{"formula": "orthorhombic Ga1 Y1", "sg": "Cmcm", "xc": "DFT-PBEsol", "density [g/cc]": 5.69, "energy relative to the most stable decomposition products [meV/atom]": -29, "density of states at the Fermi level [per eV per atom]": 0.94}
{"formula": "tetragonal Cr5 V4", "sg": "I4/mmm", "xc": "DFT (r2SCAN)", "density [g/cc]": 6.71, "energy relative to the most stable decomposition products [meV/atom]": 28, "cohesive energy Ec [eV/atom]": 3.99, "density of states at the Fermi level [per eV per atom]": 0.91}
{"formula": "orthorhombic S1 Sc3", "sg": "Cmcm", "xc": "DFT (r2SCAN)", "density [g/cc]": 3.47, "energy relative to the most stable decomposition products [meV/atom]": 71, "cohesive energy Ec [eV/atom]": 4.75, "density of states at the Fermi level [per eV per atom]": 0.71}
{"formula": "monoclinic Lu2 Ru1 Sn2", "sg": "C2/m", "xc": "DFT (r2SCAN)", "density [g/cc]": 9.96, "energy relative to the most stable decomposition products [meV/atom]": 50, "cohesive energy Ec [eV/atom]": 4.91, "density of states at the Fermi level [per eV per atom]": 0.41}
{"formula": "hexagonal B1 Te1", "sg": "P6₃/mmc", "xc": "optB86b-vdW", "density [g/cc]": 5.53, "energy relative to the most stable decomposition products [meV/atom]": 206}
{"formula": "HfZrO4", "sg": "P-1", "xc": "DFT (r2SCAN)", "density [g/cc]": 7.93, "energy relative to the most stable decomposition products [meV/atom]": 1, "cohesive energy Ec [eV/atom]": 7.68}
{"formula": "xenotime-type dysprosium arsenate", "xc": "DFT (r2SCAN)", "density [g/cc]": 6.39, "energy relative to the most stable decomposition products [meV/atom]": -243}
{"formula": "monoclinic ordered ZnPbSb₀.₅P₁.₅", "sg": "C2", "xc": "r2SCAN+rVV10", "density [g/cc]": 6.17, "energy relative to the most stable decomposition products [meV/atom]": 183, "cohesive energy Ec [eV/atom]": 2.89, "density of states at the Fermi level [per eV per atom]": 0.01}
{"formula": "monoclinic Al2 As4 Ca3", "sg": "C2/c", "xc": "r2SCAN+rVV10", "density [g/cc]": 3.66, "energy relative to the most stable decomposition products [meV/atom]": -24, "cohesive energy Ec [eV/atom]": 4.08, "experimental value": "density = 3.71 g/cm³ (X-ray density, X-ray diffraction)"}
{"formula": "monoclinic Cu2 Hg1 Se2 Si1 Te2", "sg": "C2", "xc": "r2SCAN+rVV10", "density [g/cc]": 6.44, "energy relative to the most stable decomposition products [meV/atom]": 31, "cohesive energy Ec [eV/atom]": 3.25}
{"formula": "monoclinic O1 S2 Y2", "sg": "P2₁/c", "xc": "DFT (r2SCAN)", "density [g/cc]": 4.43, "energy relative to the most stable decomposition products [meV/atom]": 12, "cohesive energy Ec [eV/atom]": 6.34}
{"formula": "tetragonal Sb4 Ta5", "sg": "I4/m", "xc": "DFT (r2SCAN)", "density [g/cc]": 12.18, "energy relative to the most stable decomposition products [meV/atom]": -36, "cohesive energy Ec [eV/atom]": 5.76, "density of states at the Fermi level [per eV per atom]": 0.40}
{"formula": "YTi53C27N27", "sg": "P1", "xc": "DFT (r2SCAN)", "density [g/cc]": 5.17, "energy relative to the most stable decomposition products [meV/atom]": 28, "cohesive energy Ec [eV/atom]": 6.92, "density of states at the Fermi level [per eV per atom]": 0.32}
{"formula": "tetragonal Np1 O6 Sc2", "sg": "P4₂/mnm", "xc": "DFT (r2SCAN)", "density [g/cc]": 6.12, "energy relative to the most stable decomposition products [meV/atom]": -25, "cohesive energy Ec [eV/atom]": 6.78}
{"formula": "tetragonal Ag4 Sn1 Te5", "sg": "I4/m", "xc": "r2SCAN+rVV10", "density [g/cc]": 7.77, "energy relative to the most stable decomposition products [meV/atom]": 37, "cohesive energy Ec [eV/atom]": 2.95, "density of states at the Fermi level [per eV per atom]": 0.51}
{"formula": "monoclinic F4 Li2 Mn1", "sg": "C2/c", "xc": "r2SCAN+U", "density [g/cc]": 3.16, "energy relative to the most stable decomposition products [meV/atom]": 35}
{"formula": "Mg8AgBe7Si16P32", "sg": "I-4", "xc": "DFT (r2SCAN)", "density [g/cc]": 2.47, "energy relative to the most stable decomposition products [meV/atom]": 61, "cohesive energy Ec [eV/atom]": 3.94}
{"formula": "orthorhombic Rh5 W1", "sg": "Cmmm", "xc": "revTPSS", "density [g/cc]": 13.99, "density of states at the Fermi level [per eV per atom]": 0.74}
{"formula": "monoclinic Er1 O9 V3", "sg": "C2/c", "xc": "r2SCAN+U", "density [g/cc]": 3.30, "energy relative to the most stable decomposition products [meV/atom]": 34}
{"formula": "orthorhombic Cu1 Ho1 Pb1 Se3", "sg": "Pnma", "xc": "DFT (r2SCAN)", "density [g/cc]": 7.70, "energy relative to the most stable decomposition products [meV/atom]": -8, "experimental value": "Cu1 Ho1 Pb1 Se3 (orthorhombic): density = 7.806 g/cm³ (X-ray)"}
{"formula": "Ba8Bi15VO48", "sg": "P312", "xc": "DFT (r2SCAN)", "density [g/cc]": 6.74, "energy relative to the most stable decomposition products [meV/atom]": 27, "cohesive energy Ec [eV/atom]": 4.20}
{"formula": "cubic Cu1 Ga5 O8", "sg": "F4̄3m", "xc": "r2SCAN+rVV10", "density [g/cc]": 6.27, "energy relative to the most stable decomposition products [meV/atom]": 78, "cohesive energy Ec [eV/atom]": 4.91, "density of states at the Fermi level [per eV per atom]": 0.20}
{"formula": "tetragonal Er1 Tl7", "sg": "P4/mmm", "xc": "r2SCAN+rVV10", "density [g/cc]": 12.15, "energy relative to the most stable decomposition products [meV/atom]": 56, "density of states at the Fermi level [per eV per atom]": 0.45}
{"formula": "tetragonal Fe2 Ge2 La1", "sg": "I4/mmm", "xc": "DFT (r2SCAN)", "density [g/cc]": 7.18, "energy relative to the most stable decomposition products [meV/atom]": 41, "cohesive energy Ec [eV/atom]": 4.64, "density of states at the Fermi level [per eV per atom]": 0.55}